DFT results

HfV₃Si₈ (Amm2, No. 38), +1.5% axial strain in the [001] direction
functional: rSCAN
V/N: 13.9 Å³/atom

D022 titanium trialuminide (I4/mmm, No. 139), -2.4% axial strain in the [110] direction
functional: PET-OMat-S (machine-learned potential)
V/N: 15.5 Å³/atom